First-principles data

## Fe14GaGe (space group Cmmm), (111) surface, ending in Fe7Ge over Fe7Ga and, on the other side, ending in Fe7Ga over Fe7Ge
DFT-r2SCAN results
mean surface energy: 2.17 J/m²
mean tensile surface stress averaged over directions: 2.0 N/m

## (311) ReYbSr2O6 surface (space group Fm-3m), terminated by Sr (out of SrO2), with O, Yb, O, SrO2 and Re beneath and, on the other side, terminated by 2 O (out of SrO2), with Re beneath
DFT-r2SCAN results
mean surface energy: 1.18 J/m²
mean tensile surface stress averaged over directions: 0.3 N/m